According to HSE06 on r2SCAN geometries, Zn interstitial at the interstitial-type Frank partial dislocation in cubic Si [Fd-3m, No. 227] (Burgers vector 1/3⟨111⟩, line along ⟨110⟩, fault plane (111), core structure: 5/7 ring, with every atom fourfold, one defect per 15.4 Å of line) (remark: the same calculation in r2SCAN missed its lab check) has a defect–dislocation interaction energy at E$_{F}$ = E$_{g}$/2 above the VBM, attraction counted as positive, charge 0 at the core and +1 in bulk of 1.34 eV, a segregation energy to the dislocation for charge state +1, sign chosen so that positive means attraction of 1.06 eV and a segregation energy to the dislocation for charge state 0, sign chosen so that positive means attraction of 1.51 eV.
According to harmonic transition-state theory on r2SCAN+rVV10//rev-vdW-DF2, the elementary step Ta(CO)$_{4}$* + * → Ta(CO)$_{3}$* + CO* on Si-terminated TaSi$_{2}$(10-12) (remark: the same calculation in rev-vdW-DF2 missed its lab check on barriers; the barrier may be too low, as DFT didn't follow the whole path) has a log10 of the reverse rate coefficient in s⁻¹ per surface site at 300 °C, for unit coverages of the reacting species of 3.4.